formula & symmetry & system & functional & remark & result \\
\hline
SiO2 on the polar planes of SiC (4H polytype, model 3) & - & Si atom (bonded to 4 C at 1.83 to 1.89 Å; 1.8 Å from the defect's centre; 1.4 Å into the 4H-SiC from the interface at the C face (000-1) of 4H-SiC) at a C dangling bond (backed by three Si) (charge 0; spin moment 1 μB; 1.0 Å into the 4H-SiC from the interface at the C face (000-1) of 4H-SiC) in a stack & HSE06 ΔSCF & atoms' shifts narrowly missed their lab check; one small model of the interface; the mean of any spin-split line; the frozen core made Si's shifts 12% too large in test molecules & core-level Si 2p binding-energy shift (relative to the mean line inside the 4H-SiC without the defect) -0.20 eV \\
Si(001) with an overlayer of SiO2 (model 2) & - & Si atom (bonded to 1 O at 1.68 Å and 3 Si at 2.36 to 2.39 Å; 1.7 Å from the defect's centre; 2.5 Å into the Si from the interface) at a regular Si-Si bond with added 2 H (charge 0; 1.3 Å into the Si from the interface) in a stack & HSE06 ΔSCF & atoms' shifts narrowly missed their lab check; one small model of the interface; atoms move off their sites; the named bond stays whole, and another breaks; the frozen core made Si's shifts 12% too large in test molecules & core-level Si 2p binding-energy shift (relative to the mean line inside the Si without the defect) 0.99 eV \\
diamond cubic Si & Fd-3m & Ge on Si's site next to interstitial Si, charge +2, atom: Si with 9 Si at 2.46 to 2.78 Å and 1 Ge at 2.80 Å, part of the defect & r2SCAN ΔSCF & such values missed their lab check; one k-point can split like atoms by about 0.3 eV; the frozen core may make Si's shifts 10 to 20% too large & core-level Si 2p binding-energy shift (relative to the perfect crystal) 1.92 eV; initial-state part of the Si 2p shift (relative to the perfect crystal) 1.99 eV; final-state (screening) part of the Si 2p shift (relative to the perfect crystal) -0.07 eV \\
ordered Hf0.5Zr0.5O2 & Pc & Si_Hf–V_O complex, polar orthorhombic phase, Hf and Zr in alternate (001) planes, charge +2, on the O site with 2 Hf at 2.04 to 2.14 Å and 1 Zr at 2.17 Å, atom: Si with 4 O at 1.66 to 1.70 Å, part of the defect & r2SCAN ΔSCF & such values missed their lab check; the frozen core may make Si's shifts 10 to 20% too large & core-level Si 2p binding-energy shift (relative to Si on Hf's site at charge 0) -0.02 eV; initial-state part of the Si 2p shift (relative to Si on Hf's site at charge 0) 0.04 eV; final-state (screening) part of the Si 2p shift (relative to Si on Hf's site at charge 0) -0.06 eV \\
zinc-blende Si0.5Ge0.5 & F-43m & H_i, an ordered alloy, charge -1, atom: Si with 1 H at 1.61 Å and 4 Ge at 2.38 to 2.63 Å, 1.6 Å from the defect & HSE06 ΔSCF on r2SCAN geometries & such values missed their lab check; one k-point can split like atoms by about 0.3 eV; the frozen core may make Si's shifts 10 to 20% too large; it gave Si-H's shift the wrong sign & core-level Si 2p binding-energy shift (relative to the perfect crystal) -0.46 eV \\
film of HfO2 on SiO2-covered Si(110) & - & Si atom (bonded to 3 O at 1.62 to 1.64 Å and 1 Si at 2.31 Å; 1.3 Å from the defect's centre; 2.1 Å into the amorphous SiO2 from the Si/SiO2 interface at the channel's upper face) at an O vacancy (charge 0; 2.5 Å into the amorphous SiO2 from the Si/SiO2 interface at the channel's upper face) in a stack & r2SCAN ΔSCF on HSE06 geometries & atoms' shifts narrowly missed their lab check; one small model of the interface; the frozen core made Si's shifts 12% too large in test molecules & core-level Si 2p binding-energy shift (relative to the same atom without the defect) -0.64 eV \\
Si4O5N2 on Si(001) & - & Si atom (bonded to 1 O at 1.65 Å and 3 Si at 2.35 to 2.37 Å; 4.1 Å from the defect's centre; 2.3 Å into the Si from the interface) at interstitial H (charge -1; 0.7 Å into the Si from the interface) in a stack & HSE06 ΔSCF & atoms' shifts narrowly missed their lab check; one small model of the interface; the frozen core made Si's shifts 12% too large in test molecules & core-level Si 2p binding-energy shift (relative to the mean line inside the Si without the defect) 0.26 eV \\
alpha-quartz SiO2 & P3221 & C on O's site next to S on O's site, charge 0, atom: Si with 3 O at 1.60 to 1.62 Å and 1 S at 2.23 Å, 2.2 Å from the defect & PBEsol ΔSCF on r2SCAN geometries & such values missed their lab check; the frozen core may make Si's shifts 10 to 20% too large; less sure, as charge may have moved towards the hole & core-level Si 2p binding-energy shift (relative to the perfect crystal) -0.40 eV \\
SiO2 on Si0.75Ge0.25(001) strained to Si & - & Si atom (bonded to 4 O at 1.60 to 1.63 Å; 1.1 Å into the amorphous SiO2 from the interface) in a stack & r2SCAN ΔSCF on HSE06 geometries & atoms' shifts narrowly missed their lab check; one small model of the interface; the alloy is an ordered stand-in; the frozen core made Si's shifts 12% too large in test molecules; includes this model's interface dipole & core-level Si 2p binding-energy shift (relative to the mean line inside the Si0.75Ge0.25) 3.73 eV \\
beta-silicon nitride & - & V_N, charge +1, on the N site with 3 Si at 1.73 Å, atom: Si with 3 N at 1.72 Å, 1.7 Å from the defect & HSE06 ΔSCF on r2SCAN geometries & such values missed their lab check; the frozen core may make Si's shifts 10 to 20% too large & core-level Si 2p binding-energy shift (relative to the perfect crystal) 0.59 eV \\
4H-silicon carbide & - & V_C–V_C complex, 4H polytype, charge +2, on the C site with 4 Si at 1.89 Å and the C site with 4 Si at 1.88 to 1.90 Å, atom: Si with 2 C at 1.94 Å and 1 Si at 2.40 Å, 1.4 Å from the defect & HSE06 ΔSCF on r2SCAN geometries & such values missed their lab check; the frozen core may make Si's shifts 10 to 20% too large & core-level Si 2p binding-energy shift (relative to the same site in the perfect crystal) 0.35 eV; core-level Si 2p binding-energy shift (relative to the mean over Si's sites in the perfect crystal) 0.37 eV \\